{"compound": "SmPdZn", "space_group": "P-62m", "method": "r²SCAN", "wavelength of the reflectance dip [nm]": 410, "reflectance at the dip [%]": 44}